Simulation summary

[r²SCAN] CaCsO3Tl in Cmcm, no. 63: energy of formation = -1.7 eV/atom
[r²SCAN] Cu2Hf in Imma, no. 74: energy of formation = -0.1 eV/atom
[HSE] Ca2In2La2N in I4/mmm, no. 139: energy of formation = -0.6 eV/atom
[r²SCAN] La4N2O in I4/mmm, no. 139: energy of formation = -1.7 eV/atom
[r²SCAN] K2CO3 in P63/mmc: energy of formation = -1.9 eV/atom; vs measured: K2CO3 (monoclinic, P21/c): formation enthalpy = -273.93 kcal/mol
[HSE06+D3] I3RhTe6 in R-3c, no. 167: energy of formation = -0.3 eV/atom
[r²SCAN+rVV10] CdGe2MgP4 in I-4, no. 82: energy of formation = -0.3 eV/atom
[vdW-DF-cx] Y2SeS2 in Pnma: energy of formation = -2.1 eV/atom
[HSE] In2Te8Zn5 in C2, no. 5: energy of formation = -0.6 eV/atom
[OFR2] CoFeNi3 in Cmcm, no. 63: energy of formation = -0.1 eV/atom
[r²SCAN] AsGe2NaPt in I4mm, no. 107: energy of formation = -0.3 eV/atom
[r²SCANh] AgLaO2 in R-3m, no. 166: energy of formation = -2.4 eV/atom
[r²SCAN] Ho3O6Sc in R-3, no. 148: energy of formation = -3.9 eV/atom
[revTPSS] Ag3Pd4 in Immm, no. 71: energy of formation = 0.0 eV/atom
[r²SCAN] Mg5VO6 in C2/m: energy of formation = -2.8 eV/atom
[HSE06+D3] YWN3 in C2/c: energy of formation = -1.0 eV/atom
[rev-vdW-DF2] Y3Hf2N4 in P-3m1: energy of formation = -1.7 eV/atom
[r²SCAN-L] epsilon-cobalt monosilicide: energy of formation = -0.4 eV/atom; vs measured: formation enthalpy = -100.4 kJ/mol (298 K)
[r²SCAN] Ag4Mg5Pd6Si16 in F-43m, no. 216: energy of formation = -0.2 eV/atom
[r²SCAN+rVV10] CuMg2AlSe4 in I-42m: energy of formation = -1.1 eV/atom
[r²SCAN+rVV10] MgHg2Se2S in Cmc21: energy of formation = -0.7 eV/atom
[r²SCAN+U] vanadium trioxide in Ibca, no. 73: energy of formation = -2.5 eV/atom; vs measured: V2O3 (R-3c): formation enthalpy = -296 kcal/mol (298 K)
[r²SCAN+U] Mn2O5Sr2 in Pbam, no. 55: energy of formation = -2.6 eV/atom
[r²SCAN+rVV10] elpasolite cesium sodium scandium chloride: energy of formation = -2.5 eV/atom